crystal; symmetry; system; method; remark; result
Re adatom on a free-standing 1T-ZrS₂ monolayer with a nearest-neighbour S divacancy across the layer, one vacancy in the top and one in the bottom face; -; where the atom settles on the sheet; r²SCAN+rVV10; -; "Q_B(Re) -0.26 e; Hirshfeld atomic spin moment, Re 0.08 μ_B; M_tot 1 μ_B; shortest Re-S distance 2.46 Å; shortest Re-Zr distance 2.52 Å"
lithium and silicon co-doped zinc blende GaN, 2.08 at.% Li and 4.17 at.% Si on the cation sublattice; -; cell and ions relaxed to zero stress, single Ga₄₅Si₂LiN₄₈ SQS cell; r2SCAN meta-GGA; not checked against measurements; energy difference from the wurtzite phase, E − E_wurtzite 22.3 meV per formula unit
baddeleyite (ZrO₂); -; Cr_Zr defect, charge -2, spin 2, about C1 symmetry, nucleus: Zr with 7 O at 2.05 to 2.32 Å, 3.52 Å from the atom with the most spin; DD-PBE0 on HSE06 geometries; "hardly checked against measurements for such a metal; the isotropic part is numerically unsure by about 3 MHz; the isotropic part lacks core polarization"; ⁹¹Zr isotropic hyperfine coupling constant -0.78 MHz
nickel interstitial in amorphous SrTiO₃; -; charge: +2, configurational average over supercells; PBEsol on r²SCAN geometries; "not checked against measurements; a learned potential made the glass"; migration barrier over 10 Å from the lowest-energy site 2.07 eV
OsAl; Pm-3m; Cu migration by the vacancy mechanism, on Os's site, paired with a vacancy of Os; r2SCAN meta-GGA; "this method missed its lab check; an upper bound"; activation energy of diffusion at a fixed vacancy concentration 2.82 eV
bare AlN(10-10); -; ordered monolayer of the thiol C4H10S (R-SH → RS* + H*, R = butyl, H* on a surface anion), 4.32 molecules per nm², 2 per cell; r²SCAN+rVV10 on rev-vdW-DF2 geometries; "this kind of calculation missed its lab check; such changes were mostly too negative"; work function shift relative to the uncoated surface, from the vacuum potential step in the absence of band bending -0.31 eV
bare Ru(0001); -; band of the antisymmetric C-H stretch of CH3 bonded to three Ru (2 modes per cell) at the reacting site after the step NMe2* → NMe* + CH3* (earlier: NMe2 is adsorbed alone), 1.0 nm² cell; rev-vdW-DF2; "such values missed their lab check in r2SCAN+rVV10; the product may have lower forms"; intensity-weighted average harmonic wavenumber 2755 cm^-1
Al(CH3)3F adsorbed on Al-terminated D023-ZrAl3(110); -; -; rev-vdW-DF2; this method missed its lab check; formation energy relative to Al(s), CH₄(g), HF(g) and H₂(g) -0.85 eV
CoSi₂; Fm3̄m; randomly distributed substitutional Co on Si sites, orientational average without atomic motion, starting from ferromagnetic order, defects on 9% of silicon positions or 5.8 out of 100 sites in the crystal; LDA + Kubo-Greenwood on PBEsol geometries; -; "spin-up residual resistivity (spin parallel to the initial moments) 220 uOhm cm; residual electrical resistivity of the down-spin subband alone (initial moments taken as spin up) 280 uOhm cm"
NH2NH adsorbed on Mo(321) precovered with 3.6 N(CH3)2 per nm²; -; 1.11 nm² cell; rev-vdW-DF2; this method missed its lab check on clean surfaces; "formation energy relative to NH₃(g) and H₂(g) 0.10 eV; ΔΔE_ads vs. clean surface (positive = weaker binding) 0.45 eV"
hydroxylated α-Al₂O₃(11̄02) surface with 4.1 terminal and 4.1 bridging OH groups per nm²; -; "band of the O-H stretch of hydrogen-bonded OH bonded to three Al (the 2nd highest in wavenumber of 3 such; one mode per cell) at the reacting site after the step O-H* + SiMe3(NMe2) → O-SiMe3* + HNMe2, 1.2 nm² supercell"; GGA-PBEsol; "such values missed their lab check in r2SCAN+rVV10; the product may have lower forms"; harmonic vibrational frequency 2455 cm^-1
amorphous ZrO2 on amorphous Al2O3; -; "Al atom (bonded to 4 O at 1.74 to 1.81 Å; 2.8 Å from the defect's centre; 1.7 Å into the amorphous Al2O3 from the interface) at an O vacancy (charge 0; 0.9 Å into the amorphous Al2O3 from the interface) in a stack"; HSE06 ΔSCF; "atoms' shifts narrowly missed their lab check; one small model of the interface; includes a wider rearrangement of the stack; the frozen core made Al's shifts 12% off in test molecules"; Al 2p chemical shift from the average binding energy in the bulk-like region of the amorphous Al₂O₃ in the absence of the defect 0.18 eV
α-cristobalite SiO₂(101) surface with 4.9 single silanol groups/nm²; -; "reaction O-SnI3* + H2O → O-SnI2(OH)* + HI (co-reactant's ligand exchange; following O-H* + SnI4 → O-SnI3* + HI; the grafted Sn is bonded to one O of the surface), 1.63 nm² surface cell"; transition-state theory on HSE06-D3(BJ)//r²SCAN+rVV10; "r2SCAN+rVV10 missed its lab check on barriers; the products lie above the transition state; the saddle may be that of another motion"; "log_10 r for barrier crossing from the gas phase (r in s⁻¹ per unoccupied site, p = 1 Torr, T = 100 °C) -4.7; log_10 r for barrier crossing from the gas phase (r in s⁻¹ per unoccupied site, p = 1 Torr, T = 200 °C) -3.6; log_10 r for barrier crossing from the gas phase (r in s⁻¹ per unoccupied site, p = 1 Torr, T = 300 °C) -2.9; log_10 r for barrier crossing from the gas phase (r in s⁻¹ per unoccupied site, p = 1 Torr, T = 400 °C) -2.5; log10 of the rate constant (s⁻¹) for reaction from the adsorbed state at 100 °C -2.3; log10 of the rate constant (s⁻¹) for reaction from the adsorbed state at 200 °C 0.6"
the reaction SiHCl3* → SiCl3* + H* on Si-terminated Mo3Si(110) precovered with 14.8 F per nm²; -; 1.35 nm² cell; RPBE//rev-vdW-DF2; "the layer has a lower arrangement that the search missed; the surface itself rearranges; counts from the reactant's rearranged layer; the top may be too high, as its layer is in a higher form than the reactant's; may include a further rebuilding of the surface; the barrier may be too low, as DFT didn't follow the whole path; it binds differently on the clean surface; the clean surface's value is doubtful"; change in apparent activation energy relative to the clean surface, both measured from the gas phase 2.51 eV
cubic In₂O₃; -; As_O defect, charge +2, spin 1/2, about C1 symmetry, nucleus: O with 1 As at 1.79 Å and 2 In at 2.23 to 2.24 Å, 1.79 Å from the atom with the most spin; HSE06 hybrid DFT; this charge is never the stable one; "¹⁷O isotropic hyperfine coupling constant -9.10 MHz; axial component of the ¹⁷O hyperfine tensor, (A∥ − A_iso)/2 -15.0 MHz; ¹⁷O quadrupole coupling constant -7.03 MHz; asymmetry parameter of the electric-field-gradient (EFG) tensor 0.78; ∫(ρ↑ − ρ↓) dV over the atom's Voronoi cell 0.079 electrons; s contribution to the site's PAW-sphere spin magnetisation 0.002 electrons"
initially clean Si(100)-p(2×2) buckled-dimer surface with F at a coverage of 16.9 × 10¹⁴ cm⁻²; -; one impact of a neutral 25 eV Ar atom, polar angle 0°, aim 0.1 Å from highest Si, trajectory clearing an F at 0.7 Å above the top by 1.43 Å and an F at 0.7 Å above the top by 1.53 Å, T_slab = 0 K; r²SCAN molecular dynamics; "not checked against measurements; the total energy wasn't well conserved; one trajectory, not a mean"; "kinetic energy of the reflected argon atom 0.89 eV; E_f/E_i of the scattered Ar 3.6 %; kinetic energy of the SiF2 ejected from the front 1.59 eV; rotational and vibrational kinetic energy of the SiF2 ejected from the front (as it comes clear) 1.13 eV"
the aqueous equilibrium [Ba(C2H4NO2)(H2O)8]⁺ ⇌ [Ba(C2H4NO2)(OH)(H2O)6] + H2O + H⁺; -; ligand, in any protonation state: glycinate; r²SCAN-D4/SMD//B3LYP-D4 with no outer waters and a literature proton hydration energy; "the same calculation in ωB97M-V/SMD missed its lab check; the method's mean absolute error on like measurements is 4.0 log units"; acid ionization constant (pK_a) at 25 °C 17.3
the reaction SiH2I2* → SiHI2* + H* on Ru/Si-terminated CsCl-type RuSi(110) precovered with 12.3 O per nm²; -; 0.97 nm² cell; rev-vdW-DF2; "this method missed its lab check on clean surfaces' barriers; the layer has a lower arrangement that the search missed; the surface itself rearranges; counts from the reactant's rearranged layer; the search may have missed a lower arrangement of the layer; may include a further rebuilding of the surface"; transition-state energy referenced to the vapour-phase reactant 0.34 eV
beryllium- and germanium-codoped wurtzite GaN, with 12.5% and 12.5% of cation sites occupied, respectively; -; cell and ions relaxed to zero stress, single Ga₃₆Be₆Ge₆N₄₈ SQS cell; r²SCAN+rVV10; -; "effective coordination of Ga atoms 4.0; mean bond length at Ga sites 1.937 Å; effective coordination of Ge atoms 4.0; mean bond length at Ge sites 1.871 Å; effective coordination of Be atoms 3.9; mean bond length at Be sites 1.805 Å"
V_O defect in the interface region of Al₂O₃ on In₀.₅Ga₀.₅As(110); -; 0.8 Å into the amorphous Al2O3 from interface 2, the lower (110) face of In0.5Ga0.5As against Al2O3, at a site bonded to 2 Al + 1 Ga; TASK; "one site in one model; one charge is only metastable; includes a wider rearrangement of the stack; not converged with the cell's size; the same calculation in HSE06 missed its lab check"; Fermi level position above the In₀.₅Ga₀.₅As VBM where the stable charge state changes between -1 and -2 1.21 eV
reaction Co(acac)2* → Co(acac)* + acac* on Co/Si-terminated CoSi(100) precovered with 3.8 I per nm²; -; 1.56 nm² cell, acac: acetylacetonate; RPBE//rev-vdW-DF2; "a pose with a barely broken bond is lower; an adsorbed state may be short-lived; the surface itself rearranges; the search may have missed a lower arrangement of the layer; a lower path may have been missed; only an estimate, as no saddle converged; the reactant is unbound in this method, so this means little"; barrier height from the adsorbed reactant to the transition state 0.58 eV
clean (001) face of TiSi₂ in the C54 structure; -; "surface Ti atom (bonded to H and 8 Si, and to Si of the adsorbate; level with the adsorbate-free surface's top heavy atom; one of 2 alike) beside intact adsorbed SiH3, coverage 0.64 × 10¹⁴ cm⁻²"; r²SCAN on r²SCAN+rVV10 geometries; "the thin slab distorts; the surface is metastable, as it has a lower form"; "ground-state Bader charge of Ti 1.30 e; Bader charge on Ti in the core-hole state, including the charge of the hole 0.89 e"
β-Si3N4(0001) with 6.0 NH2 and 6.0 NH per nm²; -; reaction N-H* + SiMe2(OMe)2 → N-SiMe2(OMe)* + MeOH (first ligand exchange), 1.50 nm² cell; r²SCAN+rVV10; -; "vacuum-aligned highest occupied eigenvalue of the slab in the final state without any gas-phase product -4.24 eV; E_LUMO − E_vac of the slab after reaction, with any gaseous byproduct removed -0.55 eV; change in slab dipole per cell along the outward normal from before to after the step, once any volatile product has left 0.01 e Å"
amorphous In-Ga-O with In:Ga = 3:1; -; O atom (bonded to 3 In and 1 Ga at 1.95 to 2.35 Å), pristine, quenched model 8; r2SCAN meta-GGA; "such values missed their lab check; a learned potential made the glass"; "oxygen-17 quadrupolar coupling C_Q -1.57 MHz; EFG tensor asymmetry 0.40"
ZnSnO₃ in the amorphous state; -; reaction Zn-O + NH3 → Zn-NH2 + H-O of one molecule with one Zn-O bond, at one 1.96 Å bond picked for a low product, with the attacked Zn bonded to 4 O, and the leaving O to 3 Zn and 1 Sn at angles of 98°, 109° and 148° to the bond, with the molecule beside it, before it reacts; r²SCAN+rVV10; "a learned potential made the glass; other bonds change too"; "internuclear distance r between the attacked zinc and the leaving oxygen 1.85 Å; internuclear distance r between the attacked zinc and the nitrogen of the attacking molecule 3.30 Å; distance between the attacking molecule's nitrogen and the transferring hydrogen 1.03 Å; distance between the leaving-group oxygen and the transferring hydrogen 3.83 Å"
hexagonal La₂O₃; -; Oᵢ–Si_La pair, charge +2, spin 1/2, about Cs symmetry, nucleus: O with 4 La at 2.34 to 2.41 Å and 1 O at 2.58 Å, 2.58 Å from the atom with the most spin; HSE06 hybrid DFT; -; "¹⁷O isotropic hyperfine coupling constant -5.96 MHz; axial component of the ¹⁷O hyperfine tensor, (A∥ − A_iso)/2 -5.66 MHz; ¹⁷O quadrupole coupling constant 0.21 MHz; asymmetry parameter of the electric-field-gradient (EFG) tensor 0.70; ∫(ρ↑ − ρ↓) dV over the atom's Voronoi cell 0.031 electrons; s contribution to the site's PAW-sphere spin magnetisation 0.001 electrons"
Nb₂N; P3̄1m; Naᵢ defect; optB86b-vdW on r²SCAN geometries; not checked against measurements; E_sol(Na) vs. bulk Na 7.50 eV
single Cl atom on a freestanding 1H-WSe₂ monolayer with one Se vacancy in the top surface; -; at the saddle point for passage through the sheet; rev-vdW-DF2 on r²SCAN+rVV10 geometries; bonds of the sheet break open; net spin magnetisation 1 μ_B
CH₃C(O)CHCCH_ad → CH₂C(O)CHCCH_ad + H_ad on the (010) facet of ScSi terminated by both Sc and Si (axis lengths c < a < b); -; -; rev-vdW-DF2; not checked against measurements; energy change of the surface reaction, each species adsorbed on its own 0.09 eV
otherwise H-covered Ge(001)-2×1; -; reaction Si3H8(g) → Si3H7* + H* (dissociative adsorption) at the two atoms of one dimer (bare Ge and bare Ge), 2.56 nm² cell; HSE06-D3(BJ)//r²SCAN+rVV10; r2SCAN+rVV10 missed its lab check on barriers; "E_a (relative to the adsorbed state) 0.48 eV; transition-state energy relative to the separated reactants -0.37 eV; activation energy for the back reaction 1.83 eV; maximum uphill energy along the reaction pathway, from any state to any later one 0.48 eV"
Co/Cu(110) (single adatom, 1.5% biaxial compression); -; -; r²SCAN+rVV10; -; "distance to the closest Cu atom at the energetically most favorable site 2.35 Å; perpendicular height over the clean surface's highest atom, in the most favorable site 1.12 Å; Bader charge at the most stable site 0.16 e; unsigned Hirshfeld spin moment of the adatom in its ground-state adsorption site 2.06 μ_B"
amorphous In-Ga-O with In:Ga = 2:1; -; "O atom (bonded to 3 In; 3.74 Å from the defect) at interstitial H (charge +1; as a hydroxyl; nearest metals In at 2.3 Å, Ga at 2.4 Å, Ga at 2.7 Å, In at 3.0 Å and In at 3.2 Å)"; r2SCAN meta-GGA; "not checked against measurements; a learned potential made the glass; without the cell's charged background, about 0.2 eV higher per unit of positive charge; with the core hole its sign may differ"; "ΔE_B(O 1s, initial state) with respect to the pristine-film O average -0.51 eV; initial-state oxygen 1s core-electron binding energy minus that of the same atom without the defect 0.15 eV"